Computed values

chalcopyrite ZnGeAs2, titanium on the zinc site, 1 in every 8 substituted by r2SCAN meta-GGA => total spin magnetic moment of the cell 2 μ_B, maximum site-projected spin moment 1.283 μ_B